{"formula": "SrBa₃", "sg": "Cmcm, orthorhombic", "case": "V_Sr[0], 32-atom cell", "xc": "r²SCAN", "average outward breathing displacement of the defect's nearest neighbours [Å]": -0.161, "largest displacement of a host atom [Å]": 0.220}